Simulation summary

* orthorhombic (Pca2_1) HfO₂(111) ferroelectric capacitor with Ru(0001) electrodes at zero bias, 6 cation planes thick, hcp Ru strained to fit the film, abrupt single-domain model, polarization counted from cubic fluorite, with 1/2 O added for each outermost cation at its top interface, polarized toward the top interface: LDA on r²SCAN+rVV10 geometries (remark: not checked against measurements) out-of-plane internal field E_int in the film (positive if parallel to the polarization) 3.4 MV/cm
* ferroelectric o-phase (Pca21) Hf₀.₅Zr₀.₅O₂ (001) layer between two grounded Ti-terminated TiN (111) contacts, 8 cation planes thick, ordered alloy, rock-salt TiN strained to fit the film, abrupt single-domain model, polarization counted from cubic fluorite, with Y in place of all the outermost cations and 1/2 O removed for each outermost cation at its top interface, polarized away from the top interface: RPBE on r²SCAN+rVV10 geometries (remark: not checked against measurements; the film became distorted at an interface) out-of-plane internal field E_int in the film (positive if parallel to the polarization) -7.9 MV/cm